Simulation summary

crystal & case & functional & remark & result \\
\hline
CO$_{2}$ adsorption complex on an amorphous SiO$_{2}$ surface carrying Si-CH$_{3}$ groups (4.1 groups/nm²) & coverage 0.69 per nm², intact & r2SCAN+rVV10 & one small patch, and a learned potential made the glass; at best metastable, as a reacted form is lower in r2SCAN+rVV10 & shortest nonbonded distance from adsorbate C to surface O 2.98 Å; largest change in C-O bond length on adsorption 0.002 Å \\
adsorption system of CF$_{3}$ on hydroxylated Al$_{2}$O$_{3}$(0001) (α phase), 15.3 bridging OH nm^-2 & coverage 0.73 per nm², intact & r2SCAN+rVV10 & - & shortest nonbonded distance from adsorbate C to surface O 2.66 Å; largest change in C-F bond length on adsorption 0.013 Å \\